crystal  case  method  remark  result
Si-Si bond cleavage in Si(OH)3-SiH3 (a cluster model of silicon) by OH⁻ in aqueous solution  3 additional explicit water molecules, 1 M etchant, associative mechanism  r2SCAN-D4/SMD//B3LYP-D4  this method missed its lab check; the change with temperature is unreliable  log10 of the Eyring rate per bond in s⁻¹ (80 °C, 1 mol/L of etchant) 5.4
the aqueous cleavage of the Si-N bond of Si(NH2)2F-NH2 (a cluster model of silicon nitride) by H3PO4  3 further explicit waters, etchant at 1 mol/L, associative path  PBE0-D3(BJ)/SMD//B3LYP-D4  this method missed its lab check; the change with temperature is unreliable; ωB97M-V's Si-N barriers are far below those from measured etch rates  log10 of the Eyring rate per bond in s⁻¹ (80 °C, 1 mol/L of etchant) 6.3; log10 of the Eyring rate per bond in s⁻¹ (160 °C, 1 mol/L of etchant) 7.8
the aqueous cleavage of the In-N bond of In(OH)2(H2O)-NH2 (a cluster model of InN) by OH⁻  3 further explicit waters, etchant at 1 mol/L, hydrolysis  ωB97M-V/C-PCM//B3LYP-D4  this method missed its lab check; the change with temperature is unreliable; the metal has fewer neighbors than in many solids, so may react far more easily than its film; the metal may hold too few waters; ωB97M-V's barriers on metals are below measured ones  log10 of the Eyring rate per bond in s⁻¹ (80 °C, 1 mol/L of etchant) 9.5
aqueous Si-H hydrolysis of the SiGe model cluster Si(GeH3)(OH)2-H by H2O  in neat water with 3 additional explicit waters, associative route  r2SCAN-D4/SMD//B3LYP-D4  this method missed its lab check; the change with temperature is unreliable  log10 of the Eyring rate per bond in s⁻¹ (80 °C, in pure water) 0.4; log10 of the Eyring rate per bond in s⁻¹ (160 °C, in pure water) 1.0
the aqueous cleavage of the Si-N bond of Si(SiH3)(NH2)2-NHSiH3 (a cluster model of silicon-rich nitride) by HF2⁻  3 further explicit waters, etchant at 1 mol/L, associative path  r2SCAN-D4/SMD//B3LYP-D4  this method missed its lab check; the change with temperature is unreliable; probably overstates the barrier, as another protonated group would leave first; ωB97M-V's Si-N barriers are far below those from measured etch rates  log10 of the Eyring rate per bond in s⁻¹ (80 °C, 1 mol/L of etchant) 2.3
aqueous oxidation of the Si-H bond of Si(SiH3)3-H (a cluster model of silicon) by H2O2 with H3O⁺  +3 explicit H2O, [preassociated etchant] = 1 M, one-step oxidation  PBE0-D3(BJ)/SMD//B3LYP-D4  this method missed its lab check; the change with temperature is unreliable  log10 of the Eyring rate per bond in s⁻¹ (80 °C, 1 mol/L of preassociated etchant) -5.5
aqueous cleavage of the Sn-O bond of Sn(CH3)(OH)2-OSn(OH)2CH3 (a cluster model of a tin-oxo resist) by acetic acid  with 3 extra explicit water molecules and 1 M etchant, route where the new group first attaches to the metal  PBE0-D3(BJ)/SMD//B3LYP-D4  this method missed its lab check; the change with temperature is unreliable; rough, as its top isn't a saddle; the metal has fewer neighbors than in many solids, so may react far more easily than its film; the metal may hold too few waters; ωB97M-V's barriers on metals are below measured ones; forms with a further bridge, which can be much lower, were left out  log10 of the Eyring rate per bond in s⁻¹ (80 °C, 1 mol/L of etchant) 9.7
the aqueous cleavage of the Si-N bond of Si(NHSiH3)F2-NHSiH3 (a cluster model of silicon nitride) by acid hydrolysis with H3O⁺  3 further explicit waters, etchant at 1 mol/L, associative path  r2SCAN-D4/SMD//B3LYP-D4  this method missed its lab check; the change with temperature is unreliable; ωB97M-V's Si-N barriers are far below those from measured etch rates  log10 of the Eyring rate per bond in s⁻¹ (80 °C, 1 mol/L of etchant) 2.8; log10 of the Eyring rate per bond in s⁻¹ (160 °C, 1 mol/L of etchant) 3.1
etch reaction of GeH2(GeH3)-GeH3 with NH4⁺/HF2⁻ (germanium cluster model, Ge-Ge bond breaking, aqueous)  1 M pre-complexed etchant, +3 explicit H2O, direct reaction, no adduct formed  r2SCAN-D4/SMD//B3LYP-D4  this method missed its lab check; the change with temperature is unreliable; ωB97M-V's barriers for Ge and SiGe are far above those from measured etch rates  log10 of the Eyring rate per bond in s⁻¹ (80 °C, 1 mol/L of preassociated etchant) -10.8
Hf-O bond scission in Hf(OH)3-OSi(OH)3 (Hf silicate cluster model) by aqueous HF in the presence of H3O⁺  pathway with the new ligand coordinating to the metal first, 3 additional explicit waters, preformed etchant complex at 1 mol/L  r2SCAN-D4/SMD//B3LYP-D4  this method missed its lab check; the change with temperature is unreliable; the metal has fewer neighbors than in many solids, so may react far more easily than its film; the metal may hold too few waters; ωB97M-V's barriers on metals are below measured ones; forms with a further bridge, which can be much lower, were left out  log10 of the Eyring rate per bond in s⁻¹ (80 °C, 1 mol/L of preassociated etchant) 3.6
Ge–O bond cleavage in Ge(OGeH3)(OH)2-OGeH3 (a cluster model of GeO2) by HF in aqueous solution  3 additional explicit water molecules, 1 M etchant, associative mechanism  LC-ωPBE-D3(BJ)/SMD//B3LYP-D4  this method missed its lab check; the change with temperature is unreliable  log10 of the Eyring rate per bond in s⁻¹ (80 °C, 1 mol/L of etchant) 4.3
aqueous wet-etch step in which HF breaks the Ge-H bond of GeH2(GeH3)-H (a cluster model for germanium)  3 additional explicit water molecules, 1 M etchant, direct pathway without adduct formation  LC-ωPBE-D3(BJ)/SMD//B3LYP-D4  this method missed its lab check; the change with temperature is unreliable; ωB97M-V's barriers for Ge and SiGe are far above those from measured etch rates  log10 of the Eyring rate per bond in s⁻¹ (80 °C, 1 mol/L of etchant) -10.3
aqueous cleavage of the Si-O bond of Si(OH)2-O in the ring Si(OH)2O(Si(OH)2O)2 (a cluster model of strained SiO2) by HF with H3O⁺  explicit solvation by 3 extra waters, 1 molar etchant in preassociated form, associative channel  r2SCAN-D4/SMD//B3LYP-D4  this method missed its lab check; the change with temperature is unreliable  log10 of the Eyring rate per bond in s⁻¹ (80 °C, 1 mol/L of preassociated etchant) 4.3
Si–H scission in Si native oxide by HF(aq) (cluster model: Si(OSiH3)2(SiH3)-H)  3 additional explicit water molecules, 1 M etchant, associative mechanism  r2SCAN-D4/SMD//B3LYP-D4  this method missed its lab check; the change with temperature is unreliable  log10 of the Eyring rate per bond in s⁻¹ (80 °C, 1 mol/L of etchant) 3.1
the aqueous cleavage of the Si-N bond of SiF3-N(SiH3)2 (a cluster model of silicon nitride) by HF with HCl  3 further explicit waters, etchant at 1 mol/L, its parts already together, associative path  PBE0-D3(BJ)/SMD//B3LYP-D4  this method missed its lab check; the change with temperature is unreliable; ωB97M-V's Si-N barriers are far below those from measured etch rates  log10 of the Eyring rate per bond in s⁻¹ (80 °C, 1 mol/L of preassociated etchant) 4.1
aqueous oxidation of the Si-H bond of Si(SiH3)3-H (a cluster model of silicon) by H2O2 with HF  +3 explicit H2O, [preassociated etchant] = 1 M, one-step oxidation  r2SCAN-D4/SMD//B3LYP-D4  this method missed its lab check; the change with temperature is unreliable; B3LYP-D4 and ωB97M-V disagree, so the saddle may be misplaced  log10 of the Eyring rate per bond in s⁻¹ (80 °C, 1 mol/L of preassociated etchant) -2.1